Computed values

DFT (r2SCAN) run on NbN (P6̄m2), Ge impurity, Δμ_i ≤ 0 and vacancy E_f ≥ 0 as the only bounds on the rich limits, no limits from other compounds (remark: this method missed its lab check; this route is in doubt) finished: equilibrium activation energy for diffusion by the N vacancy mechanism, relative to its most stable site (Nb-rich limit) = 5.62 eV, equilibrium activation energy Q for diffusion via N vacancies in the N-rich limit, measured from its lowest-energy site = 12.59 eV